{"formula": "underdense amorphous InGaZnO4 of density 5.53 g/cm³", "case": "Ga atom (bonded to 4 O; 3.93 Å from the defect) at interstitial H (charge +1; as a hydroxyl; nearest metals Zn at 2.4 Å, Ga at 2.6 Å, Ga at 2.6 Å, In at 3.1 Å and Zn at 3.2 Å)", "xc": "r2SCAN", "remark": "such values missed their lab check; a learned potential made the glass", "quadrupole coupling C_Q of ⁷¹Ga [MHz]": -16.2, "field-gradient asymmetry η": 0.44}
{"formula": "low quartz (silicon(IV) oxide)", "case": "nearest-neighbor P_Si–P_Si pair, charge +1, spin 1/2, about C1 symmetry, nucleus: O with 1 P at 1.56 Å and 1 Si at 1.65 Å, 1.56 Å from the atom with the most spin", "xc": "HSE06", "remark": "this charge is never the stable one", "principal ¹⁷O hyperfine value (smallest in size) [MHz]": -20.6, "principal ¹⁷O hyperfine value (middle in size) [MHz]": -21.2, "principal ¹⁷O hyperfine value (largest in size) [MHz]": -43.9, "core-polarization part of the isotropic ¹⁷O hyperfine coupling [MHz]": 5.31}